## bare Co(0001), W atom (in Cl4W; bonded to 4 Cl, and to 4 Co of the surface) of the adsorbed product of the step WCl5 → WCl4* + Cl*, coverage 1.19 per nm²
r2SCAN ΔSCF on r2SCAN+rVV10 geometries results
remark: its lab check passed, but had no case like this; the program warned about the relaxation's electronic state; its calibration, in a metal, may not carry over; the product may have lower forms; about the mean of a spin-split line; may include a change of magnetic state; less sure for a transition metal in a compound
W 4f7/2 core-level binding energy (CLBE, Fermi-level reference, aligned to one measured peak): 31.98 eV

## sphalerite-type Zn₀.₆₇Mg₀.₃₃O with In occupying 12.5% of the cation sublattice and compensating vacancies occupying 6.25% of it, σ = 0, single SQS configuration, Zn₂₃Mg₁₆In₆O₄₈
HSE06 on r2SCAN+rVV10 geometries results
remark: not checked against measurements
E_VBM − E_VBM(wurtzite), aligned at the anions: 0.19 eV
CBM offset from the wurtzite phase with alignment at the anions: -0.17 eV

## clean C54 TiSi₂(001) surface, Cl atom (bonded to Ti of the surface) of reacted SiMe2Cl2 (split into C2H6ClSi (on Si and Ti) and Cl (on Ti)), areal coverage of 0.64 per square nanometer
RPBE ΔSCF on r2SCAN+rVV10 geometries results
remark: its lab check passed, but had no case like this; the thin slab distorts; the surface is metastable, as it has a lower form; other products may be lower
Cl 2p3/2 core-level binding energy (CLBE, Fermi-level reference, aligned to one measured peak): 198.16 eV

## c-Si, Se–In complex (Se(Si)–In(Si)), charge 0, spin 1/2, about C3v symmetry, nucleus: Si with 4 Si at 2.36 Å, 4.49 Å from the atom with the most spin, mean of 3 alike
r2SCAN on HSE06 geometries results
remark: probably depends on the cell's size
atomic spin population (Voronoi partitioning): 0.001 electrons

## amorphous ternary oxide containing gallium and zinc in a mole ratio of 1 to 2, O atom (bonded to 2 Ga and 1 Zn; 3.63 Å from the defect) at interstitial H (charge -1; as a hydroxyl; nearest metals Zn at 2.3 Å, Zn at 2.4 Å, Zn at 2.4 Å, Zn at 2.7 Å and Ga at 2.9 Å)
LAK on r2SCAN geometries results
remark: such values missed their lab check; a learned potential made the glass; it may ionize in a larger cell; metals trap two of the electrons, and in HSE06 such forms are almost never as stable as charge +1; includes a lasting rearrangement of the glass
NQCC C_Q for ¹⁷O: 4.81 MHz

## a-SiO₂ surface at a coverage of 4.1 F nm⁻², etch step (*O)2SiF2 + CH3F(g) → (*O)SiF3 + *OCH3 (CH3F breaking the Si-O back bond; once the site has reacted with 1 HF), central Si with r(Si–F) = 1.56, 1.57 Å and r(Si–O) = 1.60, 1.60 Å before reaction, scissile bond 1.60 Å, A_cell = 1.45 nm²
HSE06-D3(BJ)//r2SCAN+rVV10 with a CCSD(T) cluster correction results
remark: not checked against measurements; one patch of a glass that a learned potential made; one site of one small amorphous model; the surface is metastable, as it has a lower form
reactant adsorption energy (negative if bound): -0.28 eV
product energy relative to the separated reactants: -0.43 eV

## HfCp2Cl2 adsorbed on Hf/N-terminated HfN(100)
r2SCAN+rVV10//rev-vdW-DF2 results
remark: the same calculation in rev-vdW-DF2 missed its lab check on binding energies
harmonic free energy of adsorption at 10 Pa and 200 °C: -0.93 eV
harmonic free energy of adsorption at 10 Pa and 300 °C: -0.66 eV
harmonic free energy of adsorption at 10 Pa and 400 °C: -0.39 eV

## surface reaction SiH₄* → SiH₃* + H* over PtSi(011), Si-terminated, axes b < a < c, with a preadsorbed F density of 5.7 per nm², supercell area of 1.58 nm²
rev-vdW-DF2 results
remark: this method missed its lab check on clean surfaces' barriers; the layer has a lower arrangement that the search missed; the surface itself rearranges; counts from the reactant's rearranged layer; any barrier to entering the layer is left out
transition-state energy relative to the gas-phase reactant: 0.24 eV

## amorphous ternary oxide containing indium and zinc in a mole ratio of 1 to 5, O atom (neighbours Zn at 1.90 Å (which has 3 O), Zn at 1.98 Å (4 O), Zn at 2.02 Å (4 O), In at 2.44 Å (6 O); 2.45 Å from the defect) at an O vacancy (charge +2; the missing O was bonded to 4 Zn; nearest metals Zn at 2.0 Å, Zn at 2.1 Å, Zn at 2.3 Å, Zn at 2.5 Å and Zn at 3.3 Å)
LAK with a full core hole on r2SCAN geometries results
remark: such values missed their lab check; a learned potential made the glass; includes a lasting rearrangement of the glass
O K-edge XANES onset shift (same atom, with defect minus without): -0.45 eV
shift of the intensity-weighted mean energy of the O K-edge absorption vs. the same atom with the defect absent: 0.21 eV

## InGaZnO₄ in a low-density amorphous state at 5.53 g/cm³, O atom (neighbours Zn at 1.89 Å (which has 4 O), In at 2.06 Å (6 O), In at 2.11 Å (6 O)), undefected host, quenched structure no. 8, broadening width 1 eV, energies corrected to reproduce the experimental peak in ZnO
LAK with a full core hole on r2SCAN geometries results
remark: such values missed their lab check; a learned potential made the glass
O K-edge XANES onset energy at σ = 0.25 Mb: 531.63 eV
centre of gravity of the oxygen K-edge X-ray absorption spectrum over 528–548 eV: 538.26 eV
O K-edge XANES peak energy (peak 1 of 2): 534.0 eV
O K-edge NEXAFS peak energy (2nd peak out of 2): 538.0 eV

## Ge diffusion along the coincidence interface of Ir(111) with Ti-terminated TiN(111), matched at 16:13 surface cells, rotated by 13.9°, TiN strained by 0.8% and 0.8%
GGA-PBEsol results
remark: the same calculation in r2SCAN missed its lab check; an idealized interface; metastable, as the host can rebuild around the defect
energy of substitutional Ge paired with an Ir-site vacancy, relative to the lowest-energy Ge state there: 1.16 eV

## missing O atom with 2 H atoms added, near the boundary of amorphous ZrO₂ on amorphous Al₂O₃, at a depth of 0.1 Å in amorphous Al₂O₃ from interface 1
TASK results
remark: one site in one model; a nearby site is lower; a lower state of another sort isn't counted; the same calculation in HSE06 missed its lab check
(+2/0) charge transition level above the VBM of amorphous ZrO₂: 2.76 eV

## amorphous ternary oxide containing gallium and zinc in a mole ratio of 2 to 1, O atom (bonded to 2 Ga and 1 Zn; 2.79 Å from the defect) at an O vacancy holding two H (charge 0; as two H on metals; the missing O was bonded to 3 Ga; nearest metals Ga at 1.8 Å, Ga at 2.1 Å, Ga at 2.2 Å, Zn at 3.4 Å and Ga at 3.5 Å)
LAK on r2SCAN geometries results
remark: such values missed their lab check; a learned potential made the glass
NQCC C_Q for ¹⁷O: 3.97 MHz

## amorphous indium gallium oxide (In:Ga = 2:1 in atomic ratio) with interstitial oxygen, site whose relaxed q = 0 state is a peroxy group, bonds in Å: first O to Ga 1.92 and In 2.18, second O to In 2.15 and 2.26
HISS results
remark: a learned potential made the glass; not checked against measurements, and a related check on crystals missed; a single hole may be bound too weakly; one site in one model
transition level ε(0/−) measured down from the CBM: 0.71 eV
transition level ε(−/2−) measured down from the CBM: 1.75 eV
transition level ε(0/−) measured from the VBM: 2.66 eV
transition level ε(−/2−) measured from the VBM: 1.62 eV

## Cl on N's site beside Cl on N's site in free-standing monolayer h-BN
rev-vdW-DF2 results
remark: the conduction band edge is a weakly bound state; such values missed their lab check
transition level ε(+/0) measured down from the CBM: 5.10 eV

## amorphous ternary oxide containing indium and zinc in a mole ratio of 2 to 1, O atom (neighbours Zn at 1.97 Å (which has 4 O), In at 2.09 Å (3 O), In at 2.31 Å (6 O), In at 2.40 Å (5 O); 3.37 Å from the defect) at an O vacancy with one H 2.7 Å away (charge 0; as H on metal; the missing O was bonded to 3 In; the metals nearest to the vacant site are In at 1.7 Å, Zn at 2.4 Å, In at 2.5 Å, Zn at 2.5 Å and Zn at 3.2 Å)
HSE06 on r2SCAN geometries results
remark: not checked against measurements; a learned potential made the glass; the structure isn't a minimum in HSE06; it may ionize in a larger cell; this form is never the stable one in HSE06
¹⁷O a_iso: -24.4 MHz
¹⁷O hyperfine principal value (smallest in magnitude): -11.5 MHz
principal ¹⁷O hyperfine coupling constant of intermediate magnitude: -11.7 MHz
principal value of A(¹⁷O) with the largest magnitude: -50.0 MHz